Simulation summary

Within r2SCAN, the (100) Y3IrO surface in Cmcm (d_slab = 3.7 Å) is found to have an E_vac − EF of 2.9 eV.
Within PET-OMat-S (machine-learned potential), the (110) Ca5Zn4Ge surface in P4/mmm (d_slab = 5.1 Å) is found to have a γ_surf of 0.5 J m-2.
Within PET-OMAD-S (machine-learned potential), silicon-site antimony (SbSi) in CoNi3Si8 in Fmmm (substituted fraction x = 1/16) is found to have a substitutional energy of 2.0 eV.
Within TASK, Cs2ZnF5 in P4/mmm is found to have a mean density of states in a window of roughly ±0.4 eV centred on EF of 0.502 states/eV per atom.
Within SevenNet-l3i5 (machine-learned potential), NiAg2Cu5 in R3m is found to have a B0 of 128 GPa.
the (001) Sc2Pd2Ga surface in Immm (d_slab = 11.5 Å) was studied in HISS (remark: doubtful: it includes the strain energy of another functional's geometry), where its γ_surf equals 1.4 J m-2.
Within HSE06, the (10-10) In2S surface in P31m (d_slab = 11.4 Å) is found to have an E_vac − E_VBM of 4.3 eV.
Within PBEsol, a neutral vacant tellurium site (VTe) (site 4 of 6) in Cd4Zn3SeTe6 in R3m (42-atom supercell, referenced to the pure elements) is found to have a formation enthalpy of 2.3 eV.
Within HSE06, the (110) FeCo4Ni8 surface in C2/m (d_slab = 9.5 Å) (remark: doubtful: the cells may be in different spin or electronic states, so their differences needn't come from the stated change) is found to have a net magnetic moment μ of 1.4 μ_B/atom.
Within HSE06, Rb3CoH6 in Fm-3m is found to have a lattice parameter a of 8.539 Å, a density ρ of 3.429 g/cm^3, an average nearest-neighbour interatomic distance of 1.981 Å and a shortest interatomic contact of 1.567 Å.
Within DD-RSH-CAM, Si substituting for Ge in Ge3P4 in P-43m (1 in 24) is found to have a calculated largest Eg near the Fermi energy of 0.738 eV and a calculated E_gap (HOMO-LUMO) of 0.738 eV.
Within HSE06, HfZr2TiN4 in P3m1 is found to have a calculated Eg of 0.0 eV.